Simulation summary

Crystal, Space group, System, Theory, Remark, Result
ilmenite-type LiNbO3, R-3, +0.5% biaxial strain in the (0001) plane, PBEsol+DMFT, -, largest lasting moment of a d shell in the paramagnet 0.053 μB; largest instantaneous moment of a d shell 1.366 μB
SrCaMgS3, C2/c, on the lattice of SrCaMgSe3, evGW@r2SCAN, -, theoretical smallest direct gap 4.416 eV
Rb2SiF2Cl4, C2/m, -, r2SCAN0, -, theoretical band gap 7.1 eV
Rb2MgI4, I4/mmm, -, BLYP, without LO-TO splitting, top optical phonon 168 cm-1
tetragonal W4RhAl5, P4/m, -, HSE06, doubtful: it includes the strain energy of another functional's geometry, energy of formation -0.1 eV/atom
trigonal CV2, P-3m1, "uniaxial strain ∥ [11-20]: +2.4%, transverse dimensions constant", LDA, -, "density of states within about 0.2 eV of the Fermi level 0.599 states/eV per atom; mean Fermi velocity 2.112 10⁵ m/s; energy relative to the unstrained cell 8.571 meV/atom; uniaxial stress, positive in tension 10.77 GPa"
rhombohedral GaGeSi6, R3, -, GGA-PBEsol, -, volume 19 Å³/atom
MgZn2F6, P-31m, -, GGA-PBEsol, -, elastic Debye temperature 454.2 K
trigonal InAuNiSn, P3m1, "(11-20) biaxial strain, ε = +1.5%", OFR2, -, theoretical band gap 0.0 eV
NbWMoS6, Cm, -, rVV10, -, theoretical band gap 0.0 eV
LiLaCoAl2, P4/mmm, -, r²SCAN, -, volume 19 Å³/atom
trigonal CdHg4Zn3Te8, P3m1, -, r2SCAN+D4, -, volume 32 Å³/atom